- zinc and tungsten co-doped Hf<sub>0.5</sub>Zr<sub>0.5</sub>O<sub>2</sub>, monoclinic P21/c polymorph, 3.12% and 3.12% of cation sites respectively, relaxed lattice parameters and positions (zero stress), one Hf<sub>15</sub>Zr<sub>15</sub>ZnWO<sub>64</sub> SQS, no configurational averaging: r2SCAN+rVV10 average transverse effective charge Z*<sub>T</sub> of Zn 2.64 e, average transverse effective charge Z*<sub>T</sub> of Hf 5.21 e, average transverse effective charge Z*<sub>T</sub> of Zr 5.27 e, average transverse effective charge Z*<sub>T</sub> of W 6.75 e, average transverse effective charge Z*<sub>T</sub> of O -2.60 e